* 4H-SiC (P63mc), interstitial F atom next to a substitutional vanadium impurity at the Si site, 4H polytype, charge -2, spin 1, on the hexagonal site of Si, about Cs symmetry, nucleus: Si with 4 C at 1.82 to 1.90 Å, 3.11 Å from the atom with the most spin, mean of 2 alike: hybrid DFT (HSE06) (remark: the isotropic part lacks core polarization) ²⁹Si Fermi contact term -11.7 MHz, A_dip(²⁹Si) (A∥ = A_iso + 2A_dip) -0.70 MHz